Ba8Cu5AuZn2 [Fmm2]
functional: AM05
remark: doubtful: it includes the strain energy of another functional's geometry
ΔH_mix relative to Ba4Au3Zn (Pmm2) and Ba4Cu3Zn (Pmm2): -1.840 meV atom⁻¹